We ran r²SCAN+rVV10 on PH$_{3}$ adsorbate on a GaN(10$\bar{1}$0) slab whose top Ga each carry one F and whose top N each carry one H (coverage 1.01 per nm², intact) and found that its net charge of the adsorbed species by Bader partitioning is 0.06 e and its adsorption-induced change in vacuum level, ΔE$_{vac}$ is -0.47 eV.